| Formula | Space group | System | Theory | Result |
|---|---|---|---|---|
| tetragonal Ca2 Li1 N1 Te1 | P4/mmm, #123 | - | r2SCAN | volume per atom 20.3 Å3/atom |
| trigonal I1 In1 Te1 | P3m1, #156 | - | r2SCAN | ion-clamped dielectric constant (r²SCAN) 6.15 |
| rhombohedral Al1 C1 Li1 | R-3m, #166 | - | an independent-particle absorption spectrum (r²SCAN, shifted to HSE06's gap) | ion-clamped dielectric constant within the independent-particle approximation (IPA) 6.28; long-wavelength birefringence in the independent-particle approximation 0.037; zero-frequency IPA refractive index n(0) 2.51; difference in optical absorption threshold between polarizations 0.63 eV; calculated absorption onset offset E_onset − Eg 1.17 eV |
| orthorhombic F1 O2 Re1 | Cmmm, #65 | - | r²SCAN+rVV10 | density 6.99 g/cm3; energy above the convex hull of competing phases 89 meV/atom; crystal binding energy relative to isolated atoms 5.49 eV atom⁻¹; total density of states (TDOS) at EF 0.13 per eV per atom |
| tetragonal Be1 Cd1 P4 Si1 | I-4, #82 | - | r²SCAN+rVV10 | density 3.51 g/cm3; crystal binding energy relative to isolated atoms 3.61 eV atom⁻¹ |
| cubic Be1 Sc1 | Pm-3m, #221 | - | linear response in PBEsol | λep 0.51 |
| tetragonal Mg1 Rb1 Sb1 | P4/nmm, #129 | temperature: 300 | PET-MAD, anharmonic (SCPH), static frequency at 300 K, on a structure that the potential relaxed and DFT didn't | static frequency of the lowest-lying zone-centre optic mode at 300 K by SCPH with a machine-learning interatomic potential 62 1/cm |
| DyGa3 | Pm-3m | - | r²SCAN, quasi-harmonic to first order | mean linear thermal expansion coefficient at 300 K from r2SCAN 18.3 ppm/K; mode-averaged Grüneisen parameter at 300 K calculated with the r²SCAN functional 1.88; αV BT (300 K, r²SCAN) 4.03 MPa/K |
| NbMnRh6 | Fm-3m | - | PBE | net spin moment 0.31 μ_B/atom |
| tetragonal Ba1 Mg4 Si2 | P42/mnm, #136 | - | r²SCAN+rVV10 | density 2.92 g/cm3; energy above the convex hull of competing phases 51 meV/atom; crystal binding energy relative to isolated atoms 2.99 eV atom⁻¹; total density of states (TDOS) at EF 0.35 per eV per atom |
| tetragonal H3 Mo1 Ti1 | P4/nmm, #129 | element: H | a learned potential, harmonic, on a structure that the potential relaxed and DFT didn't | lowest zone-center optical phonon frequency (MLIP, imaginary shown as negative) 126 1/cm; highest zone-centre mode wavenumber from an ML force field neglecting LO/TO splitting 1370 1/cm; phonon ω_min over cell-doubling q (ML potential, < 0 if imaginary) 49 1/cm; largest imaginary phonon frequency from a machine-learning potential (given as negative, 0 if none) 0 1/cm; phonon ω_max (MLIP) 1425 1/cm; average vibrational frequency calculated with a machine-learned force field 850 1/cm |
| NbSe2Br2 | C2/m | - | HSE06+D3 | calculated minimum direct band gap 1.64 eV; density 5.66 g/cm3; energy above the convex hull of competing phases -36 meV/atom |
| Hg2InSe3I | P21 | - | r²SCAN+rVV10 | net spin moment 0.00 μ_B/atom |
| cubic Al1 Ru2 Si1 | Fm-3m, #225 | - | PBEsol | ωln 21.7 meV; λep⟨(ħω)²⟩ 210 meV² |
| monoclinic Au1 I4 Li1 | P21/c, #14 | - | r²SCAN+D4 | net spin moment 0.00 μ_B/atom |
| orthorhombic La1 Pt1 | Cmcm, #63 | - | phonons alone in r²SCAN, at 300 K | electron λ_mfp (300 K, r2SCAN) 6.5 nm |
| hexagonal Hf2 N2 S1 | P63/mmc, #194 | - | HSE06 | calculated minimum direct band gap 2.95 eV |
| HfH3 | P63/mmc | - | r2SCAN | calculated band gap 0.00 eV |
| O1-nickel(IV) oxide | - | - | the Bethe-Salpeter equation (on r²SCAN's bands) | total oscillator strength of the lowest bright exciton 0.29 per nm³; exciton singlet–triplet splitting 270.5 meV; BSE-calculated electron–hole binding energy of the lowest-lying spin-singlet exciton 0.208 eV; energy of the first bright exciton relative to the lowest singlet exciton 90 meV |
| Cs2KScF6 | Fm-3m | - | r2SCAN | density 3.99 g/cm3; energy above the convex hull of competing phases -42 meV/atom; crystal binding energy relative to isolated atoms 4.75 eV atom⁻¹ |
| RbNaTe | P63/mmc | - | HSE06+D3 | net spin moment 0.00 μ_B/atom |
| Ba2CaMgPb2 | P-4m2 | - | r2SCAN | formation energy -0.71 eV atom⁻¹ |
| trigonal Al1 H6 Li1 Mg1 | P321, #150 | - | r2SCAN | compression modulus 48 GPa |
| CsGaSe2-mC16 | - | - | G0W0 with the Bethe-Salpeter equation (from r²SCAN) | calculated G0W0+BSE optical gap 3.57 eV; lowest direct exciton energy (G0W0+BSE) 3.60 eV; calculated binding energy of the exciton associated with the optical gap 0.78 eV |